At the MACE-MPA-0 (machine-learned potential) level, AgPtTi4 [P4/mmm] shows a K0 of 140 GPa.